DFT results

Ba3Sb2O6 (space group P-1) by r2SCAN meta-GGA -> distance to the convex hull 0.0 meV per atom, crystal binding energy relative to isolated atoms 4.97 eV atom⁻¹, mass density 5.57 g cm⁻³, E_form (SOC) -2.394 eV atom⁻¹